First-principles data

crystal	space group	method	density [g/cc]	E_compound − E_competing phases [meV/atom]	cohesive energy per atom [eV/atom]
cesium calcium bromide Cs2CaBr4	Pbam	r2SCAN+rVV10	3.73	38	3.55